DFT results

## hydroxylated α-cristobalite SiO2(101) with 4.9 single silanols per nm², reaction O-Mn(EtCp)* + N2H4 → O-Mn(NHNH2)* + EtCpH (co-reactant's ligand exchange; following O-H* + Mn(EtCp)2 → O-Mn(EtCp)* + EtCpH; the grafted Mn is bonded to one O and one OH of the surface), 1.63 nm² slab cell
transition-state theory on HSE06-D3(BJ)//r²SCAN+rVV10 results
remark: r2SCAN+rVV10 missed its lab check on barriers; the products lie above the transition state
log rate (base 10, s⁻¹ per free site) with the gas at 1 Torr as the initial state, at 100 °C: -1.3
log rate (base 10, s⁻¹ per free site) with the gas at 1 Torr as the initial state, at 200 °C: -0.9
log rate (base 10, s⁻¹ per free site) with the gas at 1 Torr as the initial state, at 300 °C: -0.6
log rate (base 10, s⁻¹ per free site) with the gas at 1 Torr as the initial state, at 400 °C: -0.4
log10 k_ads→TS (k in s⁻¹) at 100 °C: -0.6
log10 k_ads→TS (k in s⁻¹) at 200 °C: 2.1